Calculated properties

Mg3NiO4 [Pm-3m, No. 221], species: H2O
functional: r²SCAN+U
energy released on H2O uptake: 0.89 eV per molecule
relative mass taken up as H2O in the first step: 24.6 %